Simulation summary

crystal; functional; remark; hopping rate per path in the easiest direction at 25 °C [s⁻¹]; hopping rate per path in the easiest direction at 100 °C [s⁻¹]; hopping rate per path in the easiest direction at 250 °C [s⁻¹]; hopping rate per path in the easiest direction at 400 °C [s⁻¹]
one adsorbed Ti atom on an Nb(100) substrate; transition-state theory on r2SCAN+rVV10; "this method missed its lab check on barriers; the program warned about an electronic state; functionals disagree on its spin"; 4700; 300000; 3.5e+07; 4.8e+08
one adsorbed Sn atom on an Pt(111) substrate; transition-state theory on r2SCAN+rVV10; "this method missed its lab check on barriers; the program warned about an electronic state"; 1.1e+09; 4.8e+09; 2.6e+10; 6.7e+10
a single Bi adatom on Si(100)-(2×1), with one Cl on each dimer atom; transition-state theory on PBEsol with r2SCAN+rVV10's prefactor; "the same calculation in r2SCAN+rVV10 missed its lab check on barriers; the adatom is metastable, as it's lower once it enters or rearranges the surface; only a scale, as the barrier is under 3 kT"; 1.4e+11; 1.7e+11; 2.1e+11; 2.3e+11
one adsorbed Ti atom on an Rh(100) substrate; transition-state theory on PBEsol with r2SCAN+rVV10's prefactor; the same calculation in r2SCAN+rVV10 missed its lab check on barriers; 1.2; 360; 240000; 8.6e+06